DFT results

GaInAg₂O₄ in #166, (1,1) superlattice
functional: PET-OMAD-S+D3(BJ) (machine-learned potential)
volume: 13.0 Å³ per atom